Q: What does PBEsol on HSE06 geometries give for the complex formed by Be substituting for Si and Be substituting for Si in 4H-silicon carbide [P6_3mc, hexagonal] (4H phase, net charge -1, total spin 1/2, both on silicon h sites, approximate point group C1)?
A: The net spin on all the Be atoms is 0.05 electrons, the net spin on all the C atoms is 0.87 electrons and the net spin on all the Si atoms is 0.08 electrons.

Task: estimate the transition-state theory with Eckart tunneling on ωB97M-V//ωB97X-D3(BJ) result for the homogeneous gas-phase protolytic reaction between VOCl3 and N2H4 producing VO(NH2NH)Cl2 and HCl (remark: this method missed its lab check on rates; overstated, as the saddle lies below the reactants).
Answer: log10 of the reaction probability per collision (100 °C, high-pressure limit) -4.2, log10 of the reaction probability per collision (200 °C, high-pressure limit) -4.6, log10 of the reaction probability per collision (300 °C, high-pressure limit) -4.8 and log10 of the reaction probability per collision (400 °C, high-pressure limit) -5.0

Task: estimate the r2SCAN result for a Ga atom (bonded to 4 O; 3.35 Å from the defect) at an O vacancy (charge 0; the missing O was bonded to 1 In and 2 Ga; nearest metals Ga at 1.3 Å, In at 1.9 Å, Ga at 2.0 Å, Zn at 3.3 Å and Ga at 3.4 Å) in amorphous 1:4:1 indium-gallium-zinc oxide (remark: such values missed their lab check; a learned potential made the glass).
Answer: quadrupole coupling C_Q of ⁷¹Ga 20.6 MHz and field-gradient asymmetry η 0.24

Task: estimate the harmonic transition-state theory on RPBE//rev-vdW-DF2 result for the reaction Ru(EtCp)2* → Ru(cyclo[C(CHCH3)CHCHCHCH])(EtCp)* + H* on Al-terminated RuAl(100) precovered with 13.6 H per nm² (A = 1.61 nm²) (remark: any barrier to entering the layer is left out; may be too fast, as any rise to the separated fragments isn't counted).
Answer: log10 of the reaction probability per collision from the gas (300 °C, if the layer doesn't block it) -16.7

Q: What does CCSD(T)//ωB97X-D3(BJ) give for the gas-phase ion-pair formation e⁻ + BF3(PMe3) → BF3⁻ + PMe3⁺ + e⁻ (remark: not checked against measurements)?
A: The thermochemical threshold energy at 0 K is 9.11 eV.

Q: What does harmonic transition-state theory on RPBE//rev-vdW-DF2 give for the reaction IrO(chd)* → IrO* + chd* on Ir(211) (chd: 1,3-cyclohexadiene) (remark: an adsorbate's ring lies on the surface, and has nearly left its metal; DFT didn't follow the whole path)?
A: The log10 of the forward rate constant in s⁻¹ (200 °C) is 11.9, the log10 of the forward rate constant in s⁻¹ (300 °C) is 12.1 and the log10 of the forward rate constant in s⁻¹ (400 °C) is 12.2.

Task: estimate the r2SCAN+rVV10 result for the band of the bend of OH bonded to Si and Zr (one mode per cell) at the reacting site after the step O-SiMe3* + ZrCl4 → O-ZrCl3* + SiMe3Cl (earlier: SiMe3(NMe2) binds at O-H and loses NMe2 as HNMe2) on α-cristobalite SiO2(101) surface with 4.9 single silanol groups per nm² (simulation cell of 1.6 nm²) (remark: such values missed their lab check in r2SCAN+rVV10; the product may have lower forms).
Answer: harmonic wavenumber 1117 cm-1

Task: estimate the PBEsol on r2SCAN geometries result for vacancy-mediated Sb diffusion in copper [Fm-3m, cubic] (Cu-site substitutional–vacancy pair, vacancy also on the Cu site) (remark: the same calculation in r2SCAN missed its lab check on differences between solutes).
Answer: activation energy of diffusion with equilibrium vacancies 1.70 eV and activation energy of diffusion at a fixed vacancy concentration 0.45 eV

Q: What does rev-vdW-DF2 give for the band of the O-H stretch of hydrogen-bonded OH bonded to two Hf (the higher in wavenumber of 2 such; one mode per cell) at the reacting site after the step O-H* + O-Hf(OH)3* → (O)2Hf(OH)2* + H2O (earlier: HfCl4 binds at O-H and loses Cl as HCl, then H2O replaces the grafted group's Cl with OH, releasing HCl (three times)) on hydroxylated (-111) surface of monoclinic HfO2 with 2.3 terminal OH/nm² and 2.3 bridging OH/nm² (simulation cell of 1.3 nm²) (remark: not checked against measurements; the product may have lower forms)?
A: The infrared intensity (per cell, field normal to the surface) is 14 km/mol.

Q: What does r2SCAN give for an H atom (neighbours Zn at 1.68 Å (which has 4 O), In at 1.89 Å (4 O); nearest O at 2.62 and 2.65 Å) at an O vacancy holding two H (charge 0; as two H on metals; the missing O was bonded to 2 In and 2 Zn; nearest metals In at 2.0 Å, Zn at 2.1 Å, Zn at 2.2 Å, In at 2.9 Å and Ga at 3.1 Å) in amorphous 1:1:4 indium-gallium-zinc oxide (remark: such values missed their lab check, which had only other elements; a learned potential made the glass)?
A: The quadrupole coupling C_Q of ²H is 0.061 MHz and the field-gradient asymmetry η is 0.39.

Q: What does HSE06 on r2SCAN geometries give for an O atom (neighbours In at 2.12 Å (which has 5 O), In at 2.22 Å (6 O), In at 2.26 Å (6 O), In at 2.26 Å (6 O); 2.33 Å from the defect) at an O vacancy (charge +2; the missing O was bonded to 2 In and 1 Ga; nearest metals Ga at 2.3 Å, In at 2.5 Å, In at 2.5 Å, Ga at 2.6 Å and In at 2.9 Å) in amorphous In-Ga mixed oxide with a molar In-to-Ga ratio of 3:1 (remark: such values missed their lab check; a learned potential made the glass)?
A: The quadrupole coupling C_Q of ¹⁷O is -1.45 MHz and the field-gradient asymmetry η is 0.45.

Q: What does r2SCAN+rVV10 give for the etch step *TaOF2 + *F → TaOF3(g) (the Ta is an adatom, and takes F from the terrace) on Ta(110) with 7.3 F per nm² on its terrace (1.23 nm² cell)?
A: The zero-point correction to the reaction energy (to the separated products) is 0.00 eV.